First-principles data

crystal & system & theory & F-Al separation at the saddle point (bond formed in the reaction) [angstrom] & Mo-O separation at the saddle point (bond formed in the reaction) [angstrom] & interatomic Mo-F distance in the activated complex (bond cleaved by the reaction) [angstrom] & lower bound on the imaginary frequency of the first-order saddle point [1/cm] \\
\hline
bare α-Al2O3(0001) & ligand transfer O* + MoF6 → O-MoF5* + F*, which hands F to a top Al atom (originally bonded to 3 O), 1.37 nm² cell & r2SCAN+rVV10 & 1.68 & 4.19 & 2.81 & 64 \\